Calculated properties

compound  space group  theory  heat of formation [eV/atom]
zinc-blende beryllium telluride  -  r2SCAN  -0.5
POCl₂F  C2/m  r2SCAN+rVV10  -1.7